DFT results

Q: What does r2SCAN give for an In atom (bonded to 5 O; 3.80 Å from the defect) at an O vacancy (charge +2; the missing O was bonded to 1 In, 1 Ga and 2 Zn; nearest metals Ga at 2.0 Å, Zn at 2.1 Å, Zn at 2.2 Å, In at 2.4 Å and Ga at 3.5 Å) in am-InGaZnO₄ (remark: such values missed their lab check, which had only other elements; a learned potential made the glass)?
A: The quadrupole coupling C_Q of ¹¹⁵In is -152 MHz and the field-gradient asymmetry η is 0.69.